First-principles data

Q: What does r²SCAN give for D022 TaPt3 (space group I4/mmm)?
A: The 300 K resistivity of 8-nm-wide square nanowires calculated with the r²SCAN functional is 21.7 μΩ-cm.